{"compound": "baddeleyite-type hafnia", "system": "H interstitial defect neighboring a H interstitial defect, most stable configuration of each charge state", "method": "hybrid DFT (HSE06)", "remark": "the pair may not be bound; not checked against measurements", "Ω_rel for q = +2 with E_F at the valence-band maximum [Å3]": 1.9, "relaxation volume ΔV_rel of the +2 charge state, Fermi energy at the conduction band edge [Å3]": 2.0, "rate of change of the formation energy with equibiaxial tensile strain in (001), charge +2, Fermi level at the top of the valence band [meV/%]": -64, "formation energy strain slope, uniaxial tension ∥ [100], q = +2, E_F − E_VBM = 0 [meV/%]": 41}
{"compound": "alpha-Al2O3", "space_group": "R-3c", "system": "Ta on Al's site, in its lowest form at each charge", "method": "DFT (r2SCAN)", "remark": "not checked against measurements", "V_rel (q = 0) [Å3]": 10.7}
{"compound": "4H-silicon carbide", "space_group": "P63mc, #186", "system": "missing C atom neighboring a missing C atom, most stable configuration of each charge state", "method": "DD-r²SCAN", "remark": "not checked against measurements", "Ω_rel for q = +2 with E_F at the valence-band maximum [Å3]": -1.8, "relaxation volume ΔV_rel of the +2 charge state, Fermi energy at the conduction band edge [Å3]": -0.8, "rate of change of the formation energy with equibiaxial tensile strain in (001), charge +2, Fermi level at the top of the valence band [meV/%]": 231, "strain derivative of the defect formation energy for uniaxial stress along [100] (tensile strain positive), charge state +2, E_F at the VBM, minimum over defect orientations [meV/%]": 36, "max. dE_f/dε over orientations (uniaxial stress ∥ [100], tensile ε > 0, q = +2, E_F = E_VBM) [meV/%]": 120}
{"compound": "CuAu-I ordered InGaAs2", "space_group": "P-4m2, #115", "system": "missing In atom, chemically ordered alloy, most stable configuration at every charge state", "method": "hybrid DFT (HSE06)", "remark": "not checked against measurements", "V_rel (q = 0) [Å3]": -17.2, "slope of the defect formation energy versus biaxial strain in the (001) plane (tensile positive) for charge state 0 [meV/%]": 149, "min. dE_f/dε over orientations (uniaxial stress ∥ [100], tetragonal cell, tensile ε > 0, q = 0) [meV/%]": 68, "maximum strain derivative of the defect formation energy over orientations, uniaxial tension along [100] of the tetragonal cell, charge state 0 [meV/%]": 77}
{"compound": "silicon", "system": "Se substitutional, most stable configuration of each charge state", "method": "DFT (r2SCAN)", "Ω_rel for q = +1 with E_F at the valence-band maximum [Å3]": 5.5, "relaxation volume ΔV_rel of the +1 charge state, Fermi energy at the conduction band edge [Å3]": 2.7, "rate of change of the formation energy with equibiaxial tensile strain in (001), charge +1, Fermi level at the top of the valence band [meV/%]": -42, "formation energy strain slope, uniaxial tension ∥ [110], q = +1, E_F − E_VBM = 0 [meV/%]": -20}
{"compound": "β-silicon nitride", "system": "Si-site vanadium, most stable configuration of each charge state", "method": "DD-r²SCAN", "remark": "not checked against measurements", "Ω_rel for q = -1 with E_F at the valence-band maximum [Å3]": 8.6, "relaxation volume ΔV_rel of the -1 charge state, Fermi energy at the conduction band edge [Å3]": 6.3}
{"compound": "IGZO", "space_group": "P2/m, #10", "system": "Ga-site Cr, ordered cation arrangement, most stable geometry at each charge q", "method": "DD-r²SCAN", "remark": "not checked against measurements", "Ω_rel for q = +1 with E_F at the valence-band maximum [Å3]": 1.0, "relaxation volume ΔV_rel of the +1 charge state, Fermi energy at the conduction band edge [Å3]": 4.7}
{"compound": "α-quartz SiO2", "space_group": "P3221", "system": "interstitial H next to interstitial H, in its lowest form at each charge", "method": "DD-r²SCAN", "remark": "not checked against measurements", "V_rel (q = 0) [Å3]": 16.1, "slope of the defect formation energy versus biaxial strain in the (001) plane (tensile positive) for charge state 0 [meV/%]": -69, "strain derivative of the defect formation energy for uniaxial stress along [100] (tensile strain positive), charge state 0, minimum over defect orientations [meV/%]": -43, "maximum ∂E_form/∂ε over orientations, uniaxial tension along [100] with lateral relaxation, charge state 0 [meV/%]": -22}
{"compound": "cubic indium(III) oxide", "system": "In-site Bi, most stable configuration of each charge state", "method": "hybrid DFT (HSE06)", "remark": "not checked against measurements", "V_rel (q = 0) [Å3]": 9.5, "minimum dE_f/dε over defect orientations for biaxial tensile strain in the (001) plane, charge state 0 [meV/%]": -109, "max. slope of formation energy vs. (001) biaxial tensile strain across orientational variants of the defect, charge 0 [meV/%]": -99, "strain derivative of the defect formation energy for uniaxial stress along [110] (tensile strain positive), charge state 0, minimum over defect orientations [meV/%]": -56, "maximum ∂E_form/∂ε over orientations, uniaxial tension along [110] with lateral relaxation, charge state 0 [meV/%]": -11}
{"compound": "gallium(III) nitride", "system": "missing Ga atom neighboring Ga-site Ca, at the energy minimum of the migration path", "method": "DFT-PBEsol", "remark": "the pair may not be bound; a rival form or path lies close; not checked against measurements", "Ω_rel for q = -4 with E_F at the valence-band maximum [Å3]": 15.6, "relaxation volume ΔV_rel of the -4 charge state, Fermi energy at the conduction band edge [Å3]": -6.8}
{"compound": "rhodium aluminide", "space_group": "Pm-3m, #221", "system": "Al-site Co", "method": "DFT (r2SCAN)", "Ω_rel (supercell size: 216 sites) [Å3]": -0.3, "distance from the point-defect atom to the closest rhodium atom [Å]": 2.60, "Bader charge of the Co defect atom [e]": 0.43, "Co defect site moment along the supercell's total magnetic moment [μ_B]": 2.08}
{"compound": "gallium(III) arsenide", "space_group": "F-43m, #216", "system": "P_As at the (111) CTB, ortho-twin, in the 0 charge state", "method": "r²SCAN (VASP)", "ΔV_rel at a site remote from the fault plane [Å3]": -5.0}
{"compound": "Al2Sc", "space_group": "Fd-3m", "system": "interstitial N", "method": "DFT (r2SCAN)", "Ω_rel (supercell size: 192 sites) [Å3]": 8.1, "distance from the point-defect atom to the closest aluminum atom [Å]": 1.88}
{"compound": "gold", "space_group": "Fm-3m, #225", "system": "As_Au at the (111) intrinsic stacking fault", "method": "r²SCAN (VASP)", "ΔV_rel at a site remote from the fault plane [Å3]": 1.8}
{"compound": "HZO", "space_group": "Pc, #7", "system": "Hf-site Pt, chemically ordered alloy, most stable configuration at every charge state", "method": "DD-r²SCAN", "remark": "not checked against measurements", "V_rel (q = 0) [Å3]": 1.6, "slope of the defect formation energy versus biaxial strain in the (001) plane (tensile positive) for charge state 0 [meV/%]": -22, "formation energy change per unit tensile strain under [100] uniaxial stress, defect charge 0 [meV/%]": -39}
{"compound": "zinc(II) oxide", "system": "O-site N neighboring O-site N, most stable configuration of each charge state", "method": "DD-r²SCAN", "remark": "not checked against measurements", "Ω_rel for q = +2 with E_F at the valence-band maximum [Å3]": 12.8, "relaxation volume ΔV_rel of the +2 charge state, Fermi energy at the conduction band edge [Å3]": 17.7, "rate of change of the formation energy with equibiaxial tensile strain in (001), charge +2, Fermi level at the top of the valence band [meV/%]": -151, "strain derivative of the defect formation energy for uniaxial stress along [100] (tensile strain positive), charge state +2, E_F at the VBM, minimum over defect orientations [meV/%]": -43, "max. dE_f/dε over orientations (uniaxial stress ∥ [100], tensile ε > 0, q = +2, E_F = E_VBM) [meV/%]": -40}
{"compound": "copper dialuminide", "space_group": "I4/mcm, #140", "system": "H interstitial defect, lowest-energy site, H coordinated by 2 Al", "method": "DFT (r2SCAN)", "remark": "rough, from a coarse k-mesh", "V_rel [Å3]": 5.9}
{"compound": "wurtzite AlN", "space_group": "P63mc", "system": "Y on Al's site, in its lowest form at each charge", "method": "HSEsol", "remark": "not checked against measurements", "V_rel (q = 0) [Å3]": 12.1, "slope of the defect formation energy versus biaxial strain in the (001) plane (tensile positive) for charge state 0 [meV/%]": -290, "formation energy change per unit tensile strain under [100] uniaxial stress, defect charge 0 [meV/%]": -102}
{"compound": "B20 CoSi", "space_group": "P213", "system": "Sb on Si's site", "method": "RPBE", "remark": "a doubtful electronic state; not checked against measurements", "V_rel [Å3]": 10.4, "strain derivative of the formation energy under tensile biaxial strain in the (001) plane [meV/%]": -163, "strain coefficient of the formation energy for uniaxial stress along [100], tension positive [meV/%]": -58}
{"compound": "BN", "space_group": "F-43m", "system": "C on B's site, in its lowest form at each charge", "method": "DFT (r2SCAN)", "remark": "not checked against measurements", "Ω_rel for q = -1 with E_F at the valence-band maximum [Å3]": 3.6, "relaxation volume ΔV_rel of the -1 charge state, Fermi energy at the conduction band edge [Å3]": 3.1, "lowest (most negative or least positive) strain derivative of the formation energy among defect orientations, (001) biaxial tension, charge state -1, Fermi level at the valence band maximum [meV/%]": -169, "largest (most positive) strain derivative of the formation energy among defect orientations, (001) biaxial tension, charge state -1, Fermi level at the valence band maximum [meV/%]": -77, "strain derivative of the defect formation energy for uniaxial stress along [110] (tensile strain positive), charge state -1, E_F at the VBM, minimum over defect orientations [meV/%]": -131, "max. dE_f/dε over orientations (uniaxial stress ∥ [110], tensile ε > 0, q = -1, E_F = E_VBM) [meV/%]": 33}
{"compound": "diamond (carbon)", "system": "Rh substitutional, most stable configuration of each charge state", "method": "DFT (r2SCAN)", "Ω_rel for q = +1 with E_F at the valence-band maximum [Å3]": 11.8, "relaxation volume ΔV_rel of the +1 charge state, Fermi energy at the conduction band edge [Å3]": 12.7, "rate of change of the formation energy with equibiaxial tensile strain in (001), charge +1, Fermi level at the top of the valence band [meV/%]": -595, "formation energy strain slope, uniaxial tension ∥ [110], q = +1, E_F − E_VBM = 0 [meV/%]": -294}
{"compound": "TiAlN2", "space_group": "I41/amd, #141", "system": "H interstitial defect, competing low-energy geometry, H–N coordination number 1, d(H–nearest ideal N site) = 0.90 Å", "method": "DFT (r2SCAN)", "remark": "rough, from a coarse k-mesh", "V_rel [Å3]": 4.2}
{"compound": "magnesia", "system": "missing O atom neighboring Mg-site B, most stable configuration of each charge state", "method": "DD-r²SCAN", "remark": "not checked against measurements", "Ω_rel for q = +1 with E_F at the valence-band maximum [Å3]": 3.1, "relaxation volume ΔV_rel of the +1 charge state, Fermi energy at the conduction band edge [Å3]": 13.4, "lowest (most negative or least positive) strain derivative of the formation energy among defect orientations, (001) biaxial tension, charge state +1, Fermi level at the valence band maximum [meV/%]": -52, "largest (most positive) strain derivative of the formation energy among defect orientations, (001) biaxial tension, charge state +1, Fermi level at the valence band maximum [meV/%]": -41, "strain derivative of the defect formation energy for uniaxial stress along [110] (tensile strain positive), charge state +1, E_F at the VBM, minimum over defect orientations [meV/%]": -52, "max. dE_f/dε over orientations (uniaxial stress ∥ [110], tensile ε > 0, q = +1, E_F = E_VBM) [meV/%]": 14}
{"compound": "vanadium disilicide", "space_group": "P6222, #180", "system": "oxygen displaced off-center from the vanadium lattice site", "method": "DFT (r2SCAN)", "Ω_rel (supercell size: 243 sites) [Å3]": 3.3, "distance from the point-defect atom to the closest silicon atom [Å]": 1.74, "displacement of the O defect atom from its site center [Å]": 1.24, "Bader charge of the O defect atom [e]": -1.77}
{"compound": "zincblende SiGe", "system": "Si-site Y, chemically ordered alloy, most stable configuration at every charge state", "method": "DFT (r2SCAN)", "remark": "not checked against measurements", "V_rel (q = 0) [Å3]": 17.6, "slope of the defect formation energy versus biaxial strain in the (001) plane (tensile positive) for charge state 0 [meV/%]": -121, "strain derivative of the defect formation energy for uniaxial stress along [110] (tensile strain positive), charge state 0, minimum over defect orientations [meV/%]": -59, "maximum ∂E_form/∂ε over orientations, uniaxial tension along [110] with lateral relaxation, charge state 0 [meV/%]": -57}